Calculated properties

compound  symmetry  functional  ordering temperature by the fit to orders [K]
CrSBr (chromium sulfide bromide)  Pmmn  r2SCAN+rVV10 fit to orders, Monte Carlo  172